We ran r2SCAN+rVV10 on the band of the symmetric Hf-O stretch of O bonded to two Hf (mixed with the skeletal bend at Hf bonded to three Cl and two O; one mode per cell) at the reacting site after the step Hf-O-H* + HfCl4 → Hf-O-HfCl3* + HCl (earlier: HfCl4 binds at O-H and loses Cl as HCl, then H2O replaces the grafted group's Cl with OH, releasing HCl (three times)) on α-cristobalite SiO2(101) with 4.9 single silanols per nm² (1.6 nm² cell) (remark: the product may have lower forms; less sure, as it couples to atoms that were held) and found that its share of the named motion in the band is 30 %. We ran HSE06 on r2SCAN geometries on a Ga atom (neighbours O at 1.84, 1.89, 2.03 and 2.09 Å; H at 1.62 Å; nearest metal Zn at 2.80 Å; 1.62 Å from the defect) at interstitial H (charge -1; as H on metal; nearest metals Ga at 1.6 Å, Zn at 2.0 Å, Ga at 2.6 Å, Zn at 3.1 Å and In at 3.2 Å) in amorphous InGaZnO4 of low density (5.53 g/cm³) (remark: such values missed their lab check; a learned potential made the glass; usually not the lowest form at this charge) and found that its quadrupole coupling C_Q of ⁷¹Ga is 22.8 MHz and its field-gradient asymmetry η is 0.86.